Computed values

Ag₄Au₅ in I4/mmm, Cu_{Au} (next to 4 Ag and 8 Au), sublattice concentration 1/15 by r²SCAN+D3(BJ) → ΔE_sub 0.26 eV
Al₉PtMo₂ in R3, Zn_{Al} (site 3 of 5), sublattice concentration 1/36 by r²SCAN+SOC → ΔE_sub 0.55 eV
CrB-type zirconium monosilicide, Ga_{Si}, sublattice concentration 1/12 by PBEsol → ΔE_sub 0.44 eV
In7As2Sb5 in C2/m, Si substituting for As, 1 in 6 by r2SCAN (remark: doubtful) → ΔE_sub 1.31 eV
In₃ScY₂Se₆ in C2/m, Ca_{Y}, sublattice concentration 1/6 by BEEF-vdW (remark: doubtful: it includes the strain energy of another functional's geometry) → ΔE_sub 0.79 eV
D022 VPt3 in I4/mmm, Ir substituting for Pt (site 2 of 2), 1 in 24 by r2SCAN → ΔE_sub 0.38 eV
WTaS₂Se₂ in R3m, Cl_{Se} (next to 3 W), sublattice concentration 1/8 by r2SCAN (remark: doubtful: it includes the strain energy of another functional's geometry) → ΔE_sub 0.64 eV
ZrHfSeTe₃ in Cm, Sb_{Te} (site 2 of 3), sublattice concentration 1/18 by PET-OMAD-S (machine-learned potential) (remark: doubtful: it includes the strain energy of another functional's geometry) → ΔE_sub 1.32 eV
tetragonal strontium titanate in I4/mcm, Re_{Ti}, sublattice concentration 1/8 by TM (remark: doubtful: it includes the strain energy of another functional's geometry) → ΔE_sub 5.83 eV
Al₅Mo in P6₃22, W_{Al} (site 3 of 3), sublattice concentration 1/30 by GAM → ΔE_sub 1.43 eV
Zn₃Cu₂Nb in P4/mmm, Li_{Zn} (14-fold site), sublattice concentration 1/12 by r2SCAN (remark: doubtful) → ΔE_sub 0.06 eV
InCa₃O in Pm3̄m, Cd_{Ca}, sublattice concentration 1/21 by PBEsol → ΔE_sub 1.06 eV
Sn₂Si₃C₂Ge₃ in C2, Ga_{Sn}, sublattice concentration 1/6 by PBEsol → ΔE_sub -0.22 eV
Cs2PdSeTe in Cm, Bi substituting for Te, 1 in 7 by r²SCAN+D3(BJ) (remark: doubtful: it includes the strain energy of another functional's geometry) → ΔE_sub 1.69 eV
hafnium trisulfide (HfS₃) in P2₁/m, Co_{S} (site 1 of 3), sublattice concentration 1/24 by rVV10 → ΔE_sub 1.86 eV
MgBaS₂O₈ in R3̄, Se_{S}, sublattice concentration 1/8 by LDA (remark: doubtful: it includes the strain energy of another functional's geometry) → ΔE_sub 3.89 eV